First-principles data

* O vacancy in low-density a-InGaZnO4 (density 4.75 g/cm³), 168-atom sample no. 3: HSE06 + transition-state theory with r2SCAN prefactors (remark: a learned potential made the glass; not checked against measurements) base-10 logarithm of the defect diffusivity in cm²/s at 100 °C in the +2 charge state -21.6, base-10 logarithm of the defect diffusivity in cm²/s at 200 °C in the +2 charge state -16.9, base-10 logarithm of the defect diffusivity in cm²/s at 300 °C in the +2 charge state -14.0, base-10 logarithm of the defect diffusivity in cm²/s at 400 °C in the +2 charge state -11.9